Formula  Symmetry  Functional  G [GPa]  E [GPa]  experimental value
corundum-type V2O3  -  DFT-r2SCAN  92  239  shear modulus 81.2 GPa (α-Al2O3 type (trigonal), single crystal, 298 K, Hill average, ultrasonic pulse)
Fe6Ga2Al  C2/m  DFT-r2SCAN  65  170  -